Calculated properties

| Crystal | Space group | System | Method | Result |
|---|---|---|---|---|
| Hg2 S3 Zn1 | Cc | - | the study of doping limits (r2SCAN+rVV10, against HSE06's band edges) | n-type pinning energy below the CBM -0.44 eV; lowest Fermi level attainable by p-type doping, referenced to the VBM 0.07 eV |
| Ge12Sb14OTe32 | P1 | no spin | r2SCAN+rVV10 | cell volume per atom 31.1 Å³/atom |
| S8 Ti4 Tl1 | R-3m | - | r2SCAN | bulk modulus K 29 GPa |
| B2 RuGa | - | (211) slab | r2SCAN+rVV10 | workfunction 4.68 eV |